r2SCANh predicts that pyrochlore In₂Ge₂O₇ has an εs of 19.5. r2SCAN predicts that tetragonal Pt₁₂Si₅ [I4/m, no. 87] has an imaginary part of the interband dielectric function averaged over 800–2500 nm of 33.9, a volume-normalized absorption cross-section of a small spherical particle in water, averaged over λ = 700–1350 nm of 4.5 μm² per μm³ and a volume-normalized absorption cross-section of a small spherical particle in water, averaged over λ = 400–700 nm of 15.0 μm² per μm³. r2SCAN+U predicts that monoclinic Rb₅GdMo₄O₁₆ [P2/m, no. 10] has an atomic volume of 18.0 Å^3/atom. r2SCAN+rVV10 predicts that the (0001) surface of RbSc(SO4)2 [P-3m1] (remark: may be polar) has an E_surf of 1.08 J/m².